| Compound | Functional | Remark | Thermochemical threshold at 0 K [eV] |
|---|---|---|---|
| gas-phase dissociative ionization e⁻ + Ti(NMe2)2(OH)2 → Ti(NMe2)(OH)2 + NMe2⁺ + 2 e⁻ | ωB97M-V//ωB97X-D3(BJ) | not checked against measurements; a ground state's spin is unsure; the ion is taken intact, though it has a lower isomer | 11.74 |